DFT results

(100)-oriented ordered In<sub>0.5</sub>Ga<sub>0.5</sub>As<sub>0.5</sub>Sb<sub>0.5</sub> surface (Pmm2), film thickness 19.7 Å; DFT-PBE; mean NN distance 2.634 Å; slab thickness d between the centres of the outermost atoms 18.57 Å; smallest interatomic separation 2.468 Å
NiCoS2 (P-3m1), (10-10) surface, 8.7 Å film; DFT (LDA) (remark: doubtful: it includes the strain energy of another functional's geometry); surface energy 0.83 J m-2
B2 CoAl (Pm-3m), (110) surface, 5.9 Å film; DFT-PBEsol (remark: doubtful: it includes the strain energy of another functional's geometry); surface energy 2.43 J m-2
InGa<sub>2</sub>Al<sub>3</sub>P<sub>3</sub>As<sub>3</sub> (Cm); DFT-PBEsol (remark: doubtful); static dielectric constant ε<sub>0</sub> 12.7
(100)-oriented tetragonal rutile VO<sub>2</sub> surface, film thickness 4.6 Å; DFT (LDA) (remark: doubtful: it includes the strain energy of another functional's geometry); surface energy 1.18 J m-2
Zr<sub>3</sub>NbC<sub>4</sub> (R-3m), N-on-C substitution (NC) (next to 6 Zr), 1-in-16 replacement; DFT-r2SCAN; energy of substitution -2.24 eV
ordered Sc<sub>0.25</sub>Al<sub>0.75</sub>N (Cm); DFT-PBE; smallest interatomic separation 1.877 Å
ordered SnSSe<sub>0.5</sub>Te<sub>0.5</sub> (P3m1), neutral Sn-site vacancy (VSn) (next to 3 Se and 3 Te), (0001) biaxial strain ε = -0.75% (indexed on the ordered crystal's axes), 24 atoms per cell, elemental reference states; PBE+D3(BJ); formation energy 1.82 eV